First-principles data

r2SCAN run on Li4CuZn2Ge2C6 (space group P-3m1, trigonal) finished: magnetic moment = 0.00 Bohr magnetons per atom
r2SCAN run on FeAl3N4 (space group P6_3mc, hexagonal) finished: magnetic moment = 0.00 Bohr magnetons per atom
r²SCANh run on Mg6HfV2O10 (space group P2_1/m, monoclinic) finished: magnetic moment = 0.00 Bohr magnetons per atom
HSE06 run on MgAu2ThS4 (space group C2/c) finished: magnetic moment = 0.00 Bohr magnetons per atom
r2SCAN run on Sc3ZrSe4 (space group Pm-3m, cubic) finished: magnetic moment = 0.00 Bohr magnetons per atom
rev-vdW-DF2 run on Sn2AsTe (space group R-3m, rhombohedral) finished: magnetic moment = 0.00 Bohr magnetons per atom
r2SCAN run on DyCu2Si2 (space group P4/nmm, tetragonal) (remark: 4f moments left out) finished: magnetic moment = 0.00 Bohr magnetons per atom
r²SCAN+rVV10 run on NaLiTiOF4 (space group Pnma, orthorhombic) finished: magnetic moment = 0.00 Bohr magnetons per atom
r2SCAN run on Ta2O3F3 (space group I2_13, cubic) finished: magnetic moment = 0.12 Bohr magnetons per atom
r²SCAN0 run on calcium tungsten oxide (space group Cmcm, orthorhombic) finished: magnetic moment = 0.00 Bohr magnetons per atom
r²SCAN+U run on RhIrWO6 (space group P321, trigonal) finished: magnetic moment = 0.00 Bohr magnetons per atom
r2SCAN run on Fe3GaAsTe3 (space group P-3m1, trigonal) (remark: the magnetic order is undecided) finished: magnetic moment = 0.91 Bohr magnetons per atom